Computed values

[r²SCAN] tetragonal RbLaF4 (I41/amd): formation energy from the elements = -4.0 eV per atom
[r²SCAN] trigonal SrSi3N4 (P31c): formation energy from the elements = -1.1 eV per atom
[HSEsol] trigonal CsKNaSb (P-3m1): formation energy from the elements = -0.5 eV per atom
[r²SCAN] hexagonal Pb2YbF6 (P-62m): formation energy from the elements = -3.1 eV per atom
[r²SCAN] orthorhombic VWOs (Pnma): formation energy from the elements = -0.1 eV per atom
[r2SCAN+rVV10] rhombohedral PbO (R3m): formation energy from the elements = -1.1 eV per atom [experiment: PbO (litharge, tetragonal, B10 type, P4/nmm): formation enthalpy = -219.2 kJ/mol (298 K)]
[r2SCAN+rVV10] tetragonal RaS·8H2O (P4): formation energy from the elements = -1.1 eV per atom
[r²SCAN] tetragonal Li5Zn4Pb (I41/a): formation energy from the elements = -0.3 eV per atom
[r2SCAN+D4] monoclinic S2F2 (C2): formation energy from the elements = -1.0 eV per atom
[rev-vdW-DF2] monoclinic RbSnClF2 (Cm): formation energy from the elements = -2.2 eV per atom
[r²SCAN] orthorhombic TiIrO4 (Pmmm): formation energy from the elements = -2.1 eV per atom
[r²SCAN] cubic Mn4Al (P213): formation energy from the elements = -0.1 eV per atom